- FePtCu [P21/m]: r²SCAN log moment slope with log volume 0.47, hydrostatic bulk modulus 185 GPa
- Sr<sub>3</sub>PdSi<sub>2</sub> [P2<sub>1</sub>/c]: r2SCAN + SOC valence spin splitting 0.00 meV, valence spin splitting coefficient α 0.00 eV Å, conduction spin splitting 0.00 meV, conduction spin splitting coefficient α 0.00 eV Å
- MgNi<sub>2</sub>In<sub>4</sub> [R-3m]: r²SCAN width of hyperbolic range 0.00 eV, mean interband ε2 from 800 to 2500 nm 37
- C<sub>10</sub>H<sub>8</sub>F<sub>5</sub>O<sub>4</sub>Re [P-1]: r2SCAN + SOC valence spin splitting 0.00 meV, valence spin splitting coefficient α 0.00 eV Å, conduction spin splitting 0.00 meV, conduction spin splitting coefficient α 0.00 eV Å
- La2O2Se [P-3m1]: r²SCAN field gradient Vzz (La) -1.75 ×10²¹ V/m², field gradient's asymmetry (La) 0.00, quadrupole coupling size (La) 8.71 MHz, highest NQR line (La) 1.87 MHz, field gradient Vzz (O) -1.35 ×10²¹ V/m², field gradient's asymmetry (O) 0.00
- Nd<sub>3</sub>Si<sub>2</sub>S<sub>8</sub>I [C2/c]: r²SCAN mean Bader charge (Nd) 2.01 e, mean Bader charge (Si) 2.73 e, mean Bader charge (S) -1.36 e, mean Bader charge (I) -0.61 e
- TlSr<sub>3</sub>RhO<sub>6</sub> [R-3c]: r2SCAN + SOC valence spin splitting 0.00 meV, valence spin splitting coefficient α 0.00 eV Å, conduction spin splitting 0.00 meV, conduction spin splitting coefficient α 0.00 eV Å
- TaRu<sub>2</sub> [Pnma], 99Ru Mössbauer effect: r²SCAN mean isomer shift against Ru metal -0.08 mm/s